Computed values

Calculations on a surface Hf atom (bonded to 5 O, and to F of the adsorbate; 0.9 Å below the adsorbate-free surface's top heavy atom) beside intact adsorbed NF3 on pristine (001) facet of m-HfO₂ (adsorbed at an areal density of 0.95/nm²) with HSE06 ΔSCF on r²SCAN+rVV10 geometries (remark: its lab check passed, but had no case like this; the surface is metastable, as it has a lower form; its calibration, in a metal, may not carry over; at best metastable, as a reacted form is lower; less sure for a transition metal in a compound) yield a binding energy E_b of the hafnium 4f7/2 level with respect to the vacuum level of the surface without adsorbates (calibrated to one measured line) of 22.24 eV.